Simulation summary

Crystal, Symmetry, Theory, Remark, Lowest phonon frequency ω_min (imaginary shown as negative) [cm⁻¹], max. phonon frequency [cm⁻¹], Maximum longitudinal phonon frequency at the Gamma point [cm⁻¹]
Pb5Zr3Ti2O15, Cmm2, r²SCAN, has imaginary modes, -47, 851, 790
GdO₃V, No. 2, r²SCAN+U, has imaginary modes, -16, 646, 639